{"compound": "Cr5Ti", "space_group": "No. 12", "method": "PBEsol", "average volume per atom [Å³/atom]": 11.8}